HfTa4Ru (space group P4mm, No. 99)
functional: r2SCAN meta-GGA
bulk modulus B: 202 GPa

Cs4Mg3F10 (space group Cmce, No. 64)
functional: r2SCAN meta-GGA
net magnetic moment μ: 0.0 μB/atom

ScWB4 (space group Cmmm, No. 65)
functional: r2SCAN meta-GGA
crystal density: 7.61 g/cm³
energy relative to the most stable decomposition products: 126 meV per atom
energy of cohesion: 6.72 eV/atom
density of states at the Fermi energy: 0.07 per eV per atom

RbK3Mg2Sb2 (space group P4mm, No. 99)
functional: r2SCAN meta-GGA
remark: the magnetic order is undecided
net magnetic moment μ: 0.0 μB/atom

CoOs2As6 (space group P-1)
functional: r2SCAN meta-GGA
crystal density: 9.92 g/cm³
energy relative to the most stable decomposition products: 14 meV per atom
energy of cohesion: 4.51 eV/atom

IrV2O6(11-1) surface (space group P21/c, No. 14)
functional: r2SCAN meta-GGA
surface formation energy: 0.8 J/m^2

ReAl2 (space group P6222)
functional: r2SCAN meta-GGA
net magnetic moment μ: 0.0 μB/atom

lanthanum oxytelluride (La2O2Te) (space group I4/mmm, No. 139)
functional: r2SCAN+rVV10
net magnetic moment μ: 0.0 μB/atom

Sc2NF2 (space group P-3m1, No. 164)
functional: r2SCAN meta-GGA
polarization-dependent reflectance difference (555 nm): 31 points

Ra3La(BO3)3 (space group R-3, No. 148)
functional: r2SCAN meta-GGA
crystal density: 6.46 g/cm³
energy relative to the most stable decomposition products: -17 meV per atom
energy of cohesion: 6.34 eV/atom

PdBi4 (space group P4/mmm, No. 123)
functional: r2SCAN+rVV10
bulk modulus B: 49 GPa

Li4Te (space group R-3m, No. 166)
functional: r2SCAN+rVV10
net magnetic moment μ: 0.0 μB/atom